Computed values

Task: estimate the HSE06 on r²SCAN geometries result for an In atom (neighbours O at 2.06, 2.10, 2.12, 2.14 and 2.21 Å; nearest metal Ga at 3.08 Å; 5.08 Å from the defect) at an O vacancy (charge +1; the missing O was bonded to 1 In, 1 Ga and 2 Zn; nearest metals Ga at 1.7 Å, In at 2.4 Å, Zn at 2.4 Å, Zn at 2.9 Å and Zn at 3.4 Å) in InGaZnO4 quenched into the amorphous state at 270 K ps⁻¹ (remark: not checked against measurements; a learned potential made the glass; the structure isn't a minimum in HSE06; this method's Ga and In couplings were 30 to 70% too small in two measured radicals; the isotropic part lacks core polarization; this form is never the stable one in HSE06).
Answer: isotropic ¹¹⁵In hyperfine coupling 61.0 MHz, principal ¹¹⁵In hyperfine value (smallest in size) 59.4 MHz, principal ¹¹⁵In hyperfine value (middle in size) 59.7 MHz and principal ¹¹⁵In hyperfine value (largest in size) 63.8 MHz